DFT results

Task: estimate the HSE12s result for a (11-20) slab of Ti2Ni3Si4 [P-3m1] (7.6 Å film) (remark: doubtful: it includes the strain energy of another functional's geometry).
Answer: specific surface energy 1.86 J/m2

Q: What does PBEsol give for a (1 0 0) slab of MoRh2Co [I4/mmm] (5.6 Å film)?
A: The specific surface energy is 3.16 J/m2.

Q: What does r2SCAN give for the (11-20) surface of Sr2AuAl [R3m] (6.7 Å film)?
A: The specific surface energy is 0.67 J/m2.

Q: What does PBEsol give for a (11-20) slab of KScSe2 [R-3m] (7.9 Å film)?
A: The specific surface energy is 0.51 J/m2.

Task: estimate the PBEsol result for a (11-20) slab of InAu2SbBi2 [R3m] (7.1 Å film).
Answer: specific surface energy 0.53 J/m2

Q: What does HSE12s give for a (1 0 1) slab of TaPt [P4/mmm] (18.4 Å film) (remark: doubtful: it includes the strain energy of another functional's geometry)?
A: The specific surface energy is 2.55 J/m2.

Q: What does HSE06 give for a (1 0 0) slab of Sc5GeTe5 [C2/m] (18.1 Å film) (remark: doubtful: it includes the strain energy of another functional's geometry)?
A: The specific surface energy is 0.96 J/m2.

Task: estimate the SevenNet-l3i5 (machine-learned potential) result for a (0 1 0) slab of Ba2CaUO6 [P21/c] (6.1 Å film).
Answer: specific surface energy 0.94 J/m2